* monoclinic ZrO2 (space group P21/c), F on O's site next to Ga on Zr's site, charge +1, spin 1/2, on the O site with 3 Zr at a mean 2.09 Å, about C1 symmetry, nucleus: Zr with 7 O at 2.03 to 2.30 Å, 2.3 Å from the atom with the most spin: PBEsol on HSE06 geometries (remark: a lower, rearranged state exists; the isotropic part is numerically unsure by about 3 MHz; the isotropic part lacks core polarization) isotropic ⁹¹Zr hyperfine coupling a 5.58 MHz
* HfZrO4 (space group Pc), substitutional rhodium on the hafnium site (Rh_Hf), polar orthorhombic phase, Hf and Zr in alternate (001) planes, charge +1, spin 1, about C1 symmetry, nucleus: Zr with 7 O at 2.03 to 2.33 Å, 3.4 Å from the atom with the most spin: r2SCAN on HSE06 geometries (remark: hardly checked against measurements for such a metal; the isotropic part is numerically unsure by about 3 MHz; the isotropic part lacks core polarization; in a test radical the isotropic part was over 25% off the all-electron value) isotropic ⁹¹Zr hyperfine coupling a -5.66 MHz